* Hf3Ta2NbN6 [P3m1], neutral Nb monovacancy, 48-atom supercell: r2SCAN meta-GGA density of states within about 0.4 eV of the Fermi level 0.253 states/eV per atom
* Ti4VAl2C3 [R-3m]: HSE12s density of states within about 0.4 eV of the Fermi level 0.255 states/eV per atom
* Ca2Pd3NiAs4 [P-4m2], neutral Ni-on-As antisite (site 2 of 3), 30-atom supercell: HSE06 hybrid DFT density of states within about 0.4 eV of the Fermi level 0.402 states/eV per atom
* Ti2Rh2CoCuAl2 [P-4m2], Ge substituting for Al, 1/8 substitution: r2SCAN meta-GGA density of states within about 0.4 eV of the Fermi level 0.482 states/eV per atom, spin polarisation near the Fermi level 31.77 %, net spin moment of the cell 5.951 μB, largest spin moment on one atom 1.467 μB
* Zr3TaC2N2 [R-3m]: HSE06 hybrid DFT density of states within about 0.4 eV of the Fermi level 0.257 states/eV per atom
* Zn6InGa8 [R-3], neutral Ga monovacancy (next to 6 Ga, 1 In and 3 Zn), 30-atom supercell: HSE06 hybrid DFT density of states within about 0.4 eV of the Fermi level 0.292 states/eV per atom
* ThCo9Si2 [I41/amd]: r2SCAN meta-GGA density of states within about 0.4 eV of the Fermi level 0.998 states/eV per atom, spin polarisation near the Fermi level -51.20 %, largest spin moment on one atom 1.464 μB
* In3AlN2As2 [Pm], neutral As-on-Al antisite (4-fold site), 32-atom supercell: DFT-LDA density of states within about 0.4 eV of the Fermi level 0.111 states/eV per atom
* TiClI2 [Ama2]: HSE06 hybrid DFT density of states within about 0.4 eV of the Fermi level 0.031 states/eV per atom, spin polarisation near the Fermi level 98.59 %, largest spin moment on one atom 0.896 μB
* Am2AsP [P4/mmm]: rVV10 density of states within about 0.4 eV of the Fermi level 2.371 states/eV per atom, spin polarisation near the Fermi level 94.45 %, largest spin moment on one atom 5.925 μB, energy of mixing from AmP and AmAs in the Fm-3m structure 13.42 meV/atom
* Zr3Fe [Cmcm], Mn substituting for Fe, 1/6 substitution: HSE06 hybrid DFT density of states within about 0.4 eV of the Fermi level 0.882 states/eV per atom
* HfSeTe [P3m1], Bi substituting for Se (site 1 of 4), 1/16 substitution: DFT-LDA density of states within about 0.4 eV of the Fermi level 0.270 states/eV per atom
* ZrTaV4 [F-43m]: DFT (PBEsol) density of states within about 0.4 eV of the Fermi level 1.519 states/eV per atom
* Ba2NiSbO6 [Fm-3m], Si substituting for Sb, 1/4 substitution: HSE06 hybrid DFT density of states within about 0.4 eV of the Fermi level 0.136 states/eV per atom
* AlB2-type vanadium diboride [P6/mmm], N substituting for B, 1/16 substitution: DFT (PBEsol) density of states within about 0.4 eV of the Fermi level 0.504 states/eV per atom
* RhGa4Al [I4/mcm]: DFT (PBEsol) density of states within about 0.4 eV of the Fermi level 0.355 states/eV per atom